Relaxed structures from a DFT study of an ordered monolayer of the thiol C12H26S (R-SH → RS* + ½ H2, R = dodecyl) on bare β-Mo2N(001)

They can include metastable forms, forms that only their symmetry keeps from distorting, and reference structures, such as a clean host or a free molecule. Many lattices were held, and may come from another functional. Learned potentials proposed many of the starting structures, and made any amorphous part.

A slab (12 C, 25 H, 8 Mo, 4 N and 1 S atoms), relaxed in rev-vdW-DF2 with the first 6 atoms held:
50
Lattice="3.0036 -3.0036 0 3.0036 3.0036 0 0 0 42" pbc="T T F"
Mo 3.004 0 1
N 1.502 -1.502 1.11
Mo 0 0 1.221
Mo 1.502 1.502 2.975
N 3.004 0 3.085
Mo 1.502 -1.502 3.196
N 4.502 -1.502 5.116
Mo 0.003 -0.001 5.188
Mo 3.041 0.035 5.244
Mo 4.495 1.474 6.949
Mo 1.725 1.676 7.162
N 3.186 -2.817 7.295
S 3.244 0.389 8.818
H 0.69 -0.59 10.038
C 3.651 1.358 10.353
H 4.668 1.055 10.66
H 1.625 1.396 11.085
C 2.635 1.148 11.467
H 2.609 0.08 11.752
H 2.961 -2.936 12.402
C 2.946 2.005 12.698
H 3.97 1.775 13.053
H 3.937 -0.973 13.493
C 1.96 1.812 13.849
H 1.955 0.748 14.152
H 2.264 -2.259 14.764
C 5.271 -0.32 15.067
H 3.297 2.472 15.415
H 3.265 -0.314 15.877
C 4.296 -0.517 16.227
H 4.306 -1.58 16.536
H 1.577 -1.576 17.131
C 4.597 0.365 17.439
H 5.631 0.168 17.785
H 2.595 0.354 18.257
C 3.629 0.162 18.604
H 3.652 -0.899 18.916
H 0.899 -0.891 19.498
C 3.929 1.051 19.811
H 4.966 0.864 20.151
H 1.933 1.037 20.647
C 2.971 0.848 20.984
H 2.998 -0.211 21.3
H 0.253 -0.203 21.857
C 3.282 1.745 22.183
H 4.32 1.558 22.514
H 4.29 -1.254 23.073
C 2.333 1.557 23.365
H 2.382 0.529 23.761
H 2.581 2.245 24.189

A slab (12 C, 25 H, 8 Mo, 4 N and 1 S atoms), relaxed in rev-vdW-DF2 with the first 6 atoms held:
50
Lattice="3.0036 -3.0036 0 3.0036 3.0036 0 0 0 42" pbc="T T F"
Mo 3.004 0 1
N 1.502 -1.502 1.11
Mo 0 0 1.221
Mo 1.502 1.502 2.975
N 3.004 0 3.085
Mo 1.502 -1.502 3.196
N 1.525 1.51 5.058
Mo 3.015 -2.974 5.176
Mo 3.071 0.023 5.282
Mo 4.432 1.451 7.03
Mo 1.659 1.442 7.118
N 3.032 -2.907 7.284
S 3.096 0.708 9.052
H 0.26 0.006 9.832
C 3.042 2.051 10.331
H 4.999 -0.919 10.677
H 2.032 -1.215 11.11
C 3.995 1.772 11.484
H 3.811 0.753 11.874
H 1.03 0.798 12.249
C 0.827 -0.224 12.626
H 5.777 -0.219 12.953
H 2.782 -0.514 13.512
C 1.722 -0.513 13.83
H 4.519 1.465 14.196
H 1.762 1.5 14.625
C 1.538 0.475 14.982
H 3.477 -2.517 15.285
H 3.47 0.149 15.902
C 2.405 0.165 16.202
H 2.176 -0.858 16.56
H 2.459 2.176 17
C 2.221 1.153 17.354
H 4.157 -1.828 17.647
H 4.141 0.811 18.291
C 3.073 0.834 18.581
H 2.834 -0.189 18.934
H 3.124 2.844 19.38
C 2.883 1.821 19.733
H 4.818 -1.159 20.018
H 1.794 -1.514 20.685
C 3.728 1.504 20.967
H 3.493 0.479 21.316
H 0.745 0.508 21.758
C 0.515 -0.514 22.116
H 5.453 -0.503 22.392
H 2.432 -0.809 23.125
C 1.354 -0.817 23.357
H 4.115 1.193 23.77
H 1.177 -0.073 24.151

A slab (12 C, 25 H, 8 Mo, 4 N and 1 S atoms), relaxed in rev-vdW-DF2 with the first 6 atoms held:
50
Lattice="3.0036 -3.0036 0 3.0036 3.0036 0 0 0 42" pbc="T T F"
Mo 3.004 0 1
N 1.502 -1.502 1.11
Mo 0 0 1.221
Mo 1.502 1.502 2.975
N 3.004 0 3.085
Mo 1.502 -1.502 3.196
N 4.5 -1.504 5.118
Mo 3.04 0.037 5.241
Mo 3.004 3.001 5.187
Mo 4.5 1.479 6.948
Mo 1.728 1.69 7.162
N 3.195 -2.811 7.29
S 3.244 0.371 8.801
H 0.72 -0.642 10.06
C 3.655 1.303 10.358
H 4.661 0.973 10.673
H 1.619 1.361 11.056
C 2.62 1.1 11.455
H 2.576 0.032 11.736
H 5.97 0.013 12.395
C 2.917 1.952 12.692
H 3.925 1.698 13.076
H 3.889 -0.971 13.428
C 1.894 1.791 13.816
H 1.853 0.729 14.124
H 5.238 0.721 14.724
C 5.193 -0.34 15.035
H 3.2 2.421 15.42
H 3.165 -0.253 15.785
C 4.177 -0.491 16.167
H 4.137 -1.55 16.484
H 4.52 1.449 17.062
C 4.478 0.39 17.38
H 5.489 0.151 17.762
H 2.452 0.486 18.134
C 3.464 0.244 18.515
H 3.421 -0.815 18.832
H 3.808 2.184 19.412
C 3.77 1.124 19.727
H 4.785 0.885 20.102
H 1.75 1.215 20.499
C 2.766 0.973 20.87
H 2.727 -0.087 21.184
H 0.119 -0.097 21.759
C 3.084 1.851 22.08
H 4.101 1.61 22.442
H 4.07 -1.043 22.912
C 2.091 1.707 23.232
H 2.071 0.675 23.619
H 5.356 -0.631 24.07

A slab (24 C, 50 H, 24 Mo, 12 N and 2 S atoms), relaxed in rev-vdW-DF2 with the first 18 atoms held:
112
Lattice="-3.0036 9.0108 0 -6.0072 0 0 0 0 42" pbc="T T F"
Mo -3.004 0 1
Mo -6.007 3.004 1
Mo -3.004 6.007 1
N -1.502 1.502 1.11
N -4.505 4.505 1.11
N -7.509 7.509 1.11
Mo 0 0 1.221
Mo -3.004 3.004 1.221
Mo -6.007 6.007 1.221
Mo -4.505 1.502 2.975
Mo -1.502 4.505 2.975
Mo -4.505 7.509 2.975
N -3.004 0 3.085
N -6.007 3.004 3.085
N -3.004 6.007 3.085
Mo -1.502 1.502 3.196
Mo -4.505 4.505 3.196
Mo -7.509 7.509 3.196
N -4.5 7.493 5.049
N -4.527 1.492 5.139
N -1.522 4.508 5.094
Mo -3.013 8.987 5.089
Mo -5.977 6.021 5.192
Mo -5.997 3.019 5.275
Mo -3.023 2.996 5.25
Mo -2.974 6.018 5.28
Mo -6.033 9.003 5.261
Mo -1.525 1.439 6.979
Mo -4.533 4.45 7.007
Mo -7.477 7.593 6.991
Mo -7.366 4.5 7.124
Mo -4.6 7.572 7.085
N -5.962 0.033 7.173
Mo -4.352 1.647 7.193
N -5.969 6.03 7.322
N -2.865 3.114 7.385
S -2.997 0.025 8.64
S -5.765 3.188 8.781
H -7.306 6.944 10.098
H -5.061 4.92 10.301
H -8.389 8.319 10.334
C -5.262 3.848 10.462
C -6.291 8.806 10.474
H -4.314 3.354 10.737
C -7.457 7.856 10.711
H -3.465 0.796 10.901
H -5.346 8.406 10.878
H -1.326 3.904 11.037
H -0.566 1.484 11.217
C -6.362 3.627 11.492
H -2.661 5.619 11.71
C -6.437 2.206 12.047
H -3.721 6.967 12.131
C -7.616 7.452 12.178
H -6.203 4.329 12.333
C -2.765 6.476 12.402
H -5.468 1.954 12.526
H -6.674 6.983 12.527
H -2.53 2.192 12.56
H -7.765 8.351 12.806
C -1.556 2.051 13.069
H -4.614 8.894 13.077
H -3.893 4.132 13.386
C -1.56 0.713 13.807
H -1.484 2.869 13.813
H -4.945 5.48 13.846
C -2.84 5.967 13.841
C -3.983 4.985 14.086
H -1.879 5.48 14.102
H -0.598 0.59 14.345
H -3.673 0.722 14.258
H -2.943 6.827 14.531
C -2.716 0.586 14.799
H -5.794 7.434 14.807
H -5.106 2.629 15.092
H -2.662 1.413 15.533
H -6.145 3.993 15.538
C -4.034 4.462 15.521
C -5.749 8.262 15.542
C -5.186 3.492 15.782
H -3.073 3.962 15.76
H -7.869 8.291 15.96
H -4.797 8.128 16.094
H -4.114 5.319 16.218
H -7.056 5.981 16.495
C -6.92 8.139 16.514
H -6.34 1.169 16.838
C -5.235 2.992 17.225
C -6.973 6.796 17.24
H -1.345 2.558 17.262
H -6.868 8.958 17.257
C -6.401 2.047 17.51
H -4.281 2.481 17.467
H -3.074 6.901 17.712
H -6.014 6.629 17.771
H -5.297 3.86 17.908
H -2.343 4.545 18.158
C -8.127 6.692 18.237
H -4.631 8.781 18.602
C -2.216 5.331 18.926
C -6.453 1.569 18.962
H -8.023 7.485 19.003
H -2.591 1.194 19.066
H -5.514 1.035 19.201
C -1.642 0.662 19.25
H -7.265 5.111 19.434
H -4.329 5.471 19.45
H -6.483 2.449 19.631
C -3.362 5.255 19.935
H -1.65 0.316 20.296
H -3.435 4.257 20.396
H -3.227 5.992 20.744

A slab (24 C, 50 H, 24 Mo, 12 N and 2 S atoms), relaxed in rev-vdW-DF2 with the first 18 atoms held:
112
Lattice="-3.0036 9.0108 0 -6.0072 0 0 0 0 42" pbc="T T F"
Mo -3.004 0 1
Mo -6.007 3.004 1
Mo -3.004 6.007 1
N -1.502 1.502 1.11
N -4.505 4.505 1.11
N -7.509 7.509 1.11
Mo 0 0 1.221
Mo -3.004 3.004 1.221
Mo -6.007 6.007 1.221
Mo -4.505 1.502 2.975
Mo -1.502 4.505 2.975
Mo -4.505 7.509 2.975
N -3.004 0 3.085
N -6.007 3.004 3.085
N -3.004 6.007 3.085
Mo -1.502 1.502 3.196
Mo -4.505 4.505 3.196
Mo -7.509 7.509 3.196
N -4.512 7.499 5.047
N -4.502 1.494 5.084
N -1.509 4.509 5.058
Mo -6.051 2.96 5.244
Mo -3.024 3.018 5.237
Mo -5.991 6.002 5.162
Mo -3.045 9 5.187
Mo -2.955 6.023 5.3
Mo -6.036 8.962 5.287
Mo -7.504 7.537 7.002
Mo -4.549 1.564 7.107
Mo -1.434 1.56 7.058
Mo -7.425 4.372 7.088
Mo -4.403 7.428 7.112
Mo -4.527 4.563 7.167
N -6.097 6.061 7.269
N -3.004 8.996 7.326
N -3.028 2.99 7.356
S -6.049 2.893 8.669
S -3.726 6.051 9.084
H -6.045 5.883 9.765
H -5.385 8.313 10.062
C -5.127 6.182 10.297
H -5.672 1.268 10.354
C -5.977 2.324 10.447
H -2.112 2.119 10.541
H -5.159 2.891 10.921
H -1.72 4.576 10.857
C -5.288 7.578 10.887
H -4.925 5.439 11.087
C -1.286 2.47 11.191
H -7.422 7.417 11.187
H -4.378 7.858 11.454
H -3.761 0.792 11.711
C -1.568 3.881 11.704
C -6.523 7.652 11.793
H -1.257 1.775 12.051
H -3.682 3.634 12.066
H -6.684 4.245 12.254
H -3.113 6.063 12.507
C -6.711 9.007 12.477
C -2.777 3.926 12.634
H -6.462 6.862 12.565
H -8.85 8.836 12.753
H -2.813 0.224 13.09
H -5.23 2.202 13.324
C -3.008 5.286 13.288
C -4.952 0.052 13.366
H -2.661 3.159 13.424
H -5.129 5.027 13.628
H -2.107 5.564 13.87
C -5.154 1.392 14.075
H -4.566 7.441 14.118
H -7.9 8.256 14.122
C -4.227 5.305 14.209
H -1.275 1.153 14.388
H -4.253 1.628 14.676
H -6.736 3.558 14.893
C -4.462 6.652 14.888
C -6.385 1.421 14.981
H -4.114 4.518 14.98
H -6.586 6.402 15.212
H -3.564 6.924 15.477
C -6.62 2.77 15.663
H -6.034 8.802 15.723
H -0.283 0.631 15.75
C -5.686 6.668 15.802
H -2.731 2.504 15.999
H -5.72 3.046 16.245
H -2.19 4.91 16.539
C -5.913 8.013 16.49
C -1.831 2.773 16.586
H -5.584 5.874 16.567
H -8.026 7.744 16.866
H -5.003 8.285 17.06
H -4.455 1.148 17.318
H -1.716 1.975 17.343
C -2.079 4.106 17.293
C -7.116 8.029 17.431
H -4.197 3.807 17.593
H -7.195 4.376 17.895
C -4.34 0.374 18.1
C -3.314 4.089 18.197
H -3.713 6.235 18.152
H -6.987 7.25 18.207
H -0.468 0.137 18.481
H -3.433 0.653 18.669
C -3.578 5.426 18.889
C -5.554 0.399 19.027
H -3.2 3.292 18.955
H -5.703 1.396 19.472
H -4.485 5.388 19.514
H -2.734 5.711 19.539
H -8.446 8.685 19.85

A slab (24 C, 50 H, 24 Mo, 12 N and 2 S atoms), relaxed in rev-vdW-DF2 with the first 18 atoms held:
112
Lattice="-3.0036 9.0108 0 -6.0072 0 0 0 0 42" pbc="T T F"
Mo -3.004 0 1
Mo -6.007 3.004 1
Mo -3.004 6.007 1
N -1.502 1.502 1.11
N -4.505 4.505 1.11
N -7.509 7.509 1.11
Mo 0 0 1.221
Mo -3.004 3.004 1.221
Mo -6.007 6.007 1.221
Mo -4.505 1.502 2.975
Mo -1.502 4.505 2.975
Mo -4.505 7.509 2.975
N -3.004 0 3.085
N -6.007 3.004 3.085
N -3.004 6.007 3.085
Mo -1.502 1.502 3.196
Mo -4.505 4.505 3.196
Mo -7.509 7.509 3.196
N -4.495 1.511 5.085
N -7.506 4.507 5.061
Mo -6.013 6.01 5.117
N -4.485 7.495 5.057
Mo -2.994 3.044 5.237
Mo -3.005 9.007 5.196
Mo -5.958 3.024 5.293
Mo -2.985 6.01 5.293
Mo -5.995 9.006 5.267
Mo -1.557 1.449 7.023
Mo -7.455 7.556 7.013
Mo -4.376 1.43 7.109
Mo -7.446 4.416 7.131
Mo -4.596 4.45 7.061
Mo -4.5 7.587 7.089
N -6.004 6.04 7.193
N -5.982 0.038 7.316
N -3.004 3.04 7.378
S -5.972 9.004 8.668
S -6.008 3.762 9.082
H -5.715 6.017 9.972
H -4.982 1.345 10.08
H -2.145 5.707 10.08
C -6.114 5.078 10.389
C -3.081 0.418 10.485
H -2.439 1.305 10.609
C -4.524 0.711 10.864
C -7.545 5.25 10.887
H -8.115 8.783 10.878
H -5.644 8.588 11.047
H -1.989 4.255 11.076
H -5.443 4.743 11.201
H -6.543 2.345 11.715
H -3.592 6.916 11.778
H -7.106 7.059 12.002
H -4.056 2.388 12.138
C -4.642 1.449 12.199
C -7.632 6.098 12.158
H -0.667 0.847 12.648
C -6.09 1.783 12.556
C -3.064 6.377 12.592
H -3.603 5.415 12.713
H -4.181 0.854 13.013
H -7.09 5.59 12.98
H -2.15 3.451 13.402
H -5.116 8.033 13.507
H -5.656 3.543 13.738
C -6.219 2.594 13.844
H -8.615 8.13 13.776
C -3.162 7.179 13.889
C -1.659 2.901 14.228
H -2.221 1.953 14.333
C -4.599 7.478 14.316
H -5.157 6.526 14.428
H -5.729 2.047 14.674
H -2.647 6.628 14.7
H -3.736 4.544 15.114
H -3.642 0.124 15.243
H -7.237 4.664 15.411
H -1.132 0.216 15.504
C -1.78 3.707 15.52
C -4.692 8.276 15.617
C -3.224 3.995 15.929
H -3.773 3.04 16.036
C -6.128 8.575 16.048
H -6.686 7.623 16.155
H -1.27 3.162 16.339
H -4.175 7.721 16.424
H -5.294 5.632 16.856
H -5.163 1.232 16.994
H -2.786 5.75 17.118
H -2.657 1.306 17.243
C -3.333 4.792 17.228
C -3.214 0.355 17.353
C -4.771 5.075 17.658
C -4.648 0.655 17.789
H -5.318 4.118 17.761
H -8.215 8.716 17.882
H -2.811 4.242 18.036
H -5.701 8.807 18.155
H -6.867 6.672 18.625
H -6.692 2.327 18.756
H -4.332 6.818 18.857
H -4.162 2.366 19.017
C -4.871 5.857 18.968
C -4.735 1.424 19.108
C -6.313 6.118 19.401
C -6.172 1.731 19.526
H -6.851 5.17 19.573
H -0.744 0.802 19.665
H -4.338 5.302 19.762
H -4.233 0.839 19.901
H -6.361 6.705 20.331
H -6.211 2.296 20.47
